Computed values

Compound	Symmetry	Method	Theoretical direct gap E$_g$^dir [eV]	Theoretical energy gap including spin-orbit interaction [eV]
Pb$_4$O$_2$(SO$_4$)(OH)$_2$	P$\bar{1}$, #2	HSE06	4.04	3.60